monoclinic LiAcTeO5 [C2/c, #15] was studied in DFT-r2SCAN, where its actinium 6d occupation number per atom equals 1.0, its centroid of the occupied Ac 6d PDOS (E_VBM = 0) equals -2.38 eV, its actinium 5f occupation number per atom equals 0.4, its centroid of the occupied Ac 5f PDOS (E_VBM = 0) equals -1.93 eV, its tellurium 5s occupation number per atom equals 0.7 and its centroid of the occupied Te 5s PDOS (E_VBM = 0) equals -9.14 eV. Within r²SCAN+rVV10, triclinic C18H20CuN2O10S2 [P-1, #2] is found to have a nitrogen 2p occupation number per atom of 3.3, a centroid of the occupied N 2p PDOS (E_VBM = 0) of -5.30 eV, a hydrogen 1s occupation number per atom of 0.6, a centroid of the occupied H 1s PDOS (E_VBM = 0) of -5.95 eV, a copper 3d occupation number per atom of 9.2 and a centroid of the occupied Cu 3d PDOS (E_VBM = 0) of -2.42 eV. Within DFT-r2SCAN, La3MgC [C2/m] is found to have a lanthanum 5d occupation number per atom of 2.3, a mean energy of the filled lanthanum 5d states measured from the Fermi level of -1.39 eV, a lanthanum 4f occupation number per atom of 0.1, a mean energy of the filled lanthanum 4f states measured from the Fermi level of -1.26 eV, a carbon 2p occupation number per atom of 3.1 and a mean energy of the filled carbon 2p states measured from the Fermi level of -1.83 eV. Within DFT-r2SCAN, monoclinic Mg2In2Sn [C2/c, #15] is found to have a tin 5p occupation number per atom of 3.3 and a mean energy of the filled tin 5p states measured from the Fermi level of -2.82 eV. Within DFT-r2SCAN, hexagonal ZrCuAuAl [P63mc, #186] is found to have an aluminum 3p occupation number per atom of 2.7 and a mean energy of the filled aluminum 3p states measured from the Fermi level of -3.19 eV. Within r²SCAN+rVV10, monoclinic PoBr [C2/m, #12] is found to have a polonium 6p occupation number per atom of 3.6, a centroid of the occupied Po 6p PDOS (E_VBM = 0) of -2.97 eV, a bromine 4p occupation number per atom of 5.4 and a centroid of the occupied Br 4p PDOS (E_VBM = 0) of -2.10 eV. monoclinic Dy2Co3Ge5 [C2/c, #15] was studied in DFT-r2SCAN, where its germanium 4p occupation number per atom equals 2.8 and its mean energy of the filled germanium 4p states measured from the Fermi level equals -3.73 eV. BaB4O7 [Pmn21] was studied in DFT-r2SCAN, where its barium 5p occupation number per atom equals 5.9, its centroid of the occupied Ba 5p PDOS (E_VBM = 0) equals -9.76 eV, its boron 2p occupation number per atom equals 1.1, its centroid of the occupied B 2p PDOS (E_VBM = 0) equals -5.82 eV, its oxygen 2p occupation number per atom equals 5.0 and its centroid of the occupied O 2p PDOS (E_VBM = 0) equals -3.30 eV.